Formula; Space group; Functional; Result
In15RhSe16S8; P1; r2SCAN+rVV10; incompressibility 13 GPa
trigonal Sb3Te2S; P-3m1; HSE06+D3; theoretical band-gap energy 0.00 eV
Zn5Te4Se; P3m1; G0W0 from r2SCAN (with r2SCAN's spin-orbit coupling added); "theoretical spin-orbit-corrected G0W0 minimum direct gap 1.50 eV; theoretical energy difference between the lowest direct and fundamental quasiparticle gaps (G₀W₀ including spin–orbit coupling) 0.00 eV"
cubic CaCd15O16; Im-3m; hybrid DFT (HSE06); total magnetic moment per atom 0.00 Bohr magnetons per atom
Ti6C2O; P42/mnm; DFT (r2SCAN); incompressibility 196 GPa
tetragonal ordered Cd0.8Zn0.2Te; I-4; r2SCAN+rVV10, harmonic; "r2SCAN frequency of the lowest optical mode at Γ (negative values denote imaginary frequencies) 42 1/cm; highest optical phonon frequency at the Gamma point calculated with r2SCAN without LO/TO splitting 173 1/cm; lowest cell-doubling phonon frequency (r2SCAN, negative if imaginary) 29 1/cm; most negative vibrational frequency with the r2SCAN meta-GGA (0 if all frequencies are real) 0 1/cm; max. phonon freq. (r2SCAN) 184 1/cm; mean vibrational frequency from the r²SCAN functional 106 1/cm"
hexagonal Ca3(BO3)P; P6_3/mmc; hybrid DFT (HSE06); theoretical band-gap energy 3.31 eV
monoclinic Sc4ZrO (110) surface; C2/c; r2SCAN+rVV10; work function φ 3.20 eV